Computed values

r2SCAN+rVV10 run on rhombohedral PbGe₂I₆ (space group R-3m, no. 166) finished: volume per atom = 37.6 Å³/atom
DFT-r2SCAN run on SrScAsO (space group Pmc21) finished: volume per atom = 24.8 Å³/atom
DFT-r2SCAN run on CsRh(SeO4)2 (space group P-3) finished: volume per atom = 16.3 Å³/atom
DFT-r2SCAN run on tetragonal CoNi₁₂Rh₃ intermetallic (space group P4/mmm, no. 123) finished: volume per atom = 11.3 Å³/atom
r2SCAN+rVV10 run on orthorhombic rubidium barium cadmium antimonide Rb₂BaCdSb₂ (space group Pmc2₁, no. 26) finished: volume per atom = 36.9 Å³/atom
DFT-r2SCAN run on EuHfO3Cl (space group C2/m) finished: volume per atom = 16.8 Å³/atom
DFT-r2SCAN run on orthorhombic Y₂TaCo₂ intermetallic (space group Immm, no. 71) finished: volume per atom = 19.4 Å³/atom
DFT-r2SCAN run on trigonal calcium scandium osmium oxide CaScOsO₆ (space group P-31c, no. 163) finished: volume per atom = 13.0 Å³/atom
DFT-r2SCAN run on orthorhombic LaNi₆Al₆ intermetallic (space group Immm, no. 71) finished: volume per atom = 13.8 Å³/atom
DFT-r2SCAN run on tetragonal Cr₃RuRh₂ intermetallic (space group P4/mmm, no. 123) finished: volume per atom = 13.5 Å³/atom
DFT-r2SCAN run on orthorhombic Zr₆C₄As (space group Cmcm, no. 63) finished: volume per atom = 15.1 Å³/atom
r2SCAN+rVV10 run on monoclinic Y₅GeTe₅ (space group C2/m, no. 12) finished: volume per atom = 30.7 Å³/atom